Computed values

clean Si0.5Ge0.5(100)-p(2×2) with asymmetric dimers after uptake of 6.5 O/nm², removal of one surface atom as GeO(g), 1.23 nm² slab cell / RPBE//r²SCAN+rVV10 (remark: not checked against measurements; a rebuilt layer, which a real surface needn't reach; an upper bound; one random arrangement of the alloy) / energy cost of removal at the easiest site found, with any ligands abstracted from the surface: 3.08 eV
amorphous SrTiO3, reaction Sr-O + NH3 → Sr-NH2 + H-O of one molecule with one Sr-O bond, at one 2.5 Å bond picked as typical, with the attacked Sr bonded to 8 O, and the leaving O to 1 Ti and 3 Sr at angles of 94°, 106° and 114° to the bond, at the transition state / r²SCAN+rVV10 (remark: a learned potential made the glass; other bonds change too) / imaginary frequency ωi of the unstable mode in an otherwise rigid glass: 102 cm⁻¹ / distance between the attacked Sr and the leaving O: 2.91 Å / internuclear distance r between the attacked strontium and the nitrogen of the attacking molecule: 2.58 Å / distance d(N–H) between the molecule's N and the H being transferred: 2.97 Å / distance between the leaving-group oxygen and the transferring hydrogen: 0.98 Å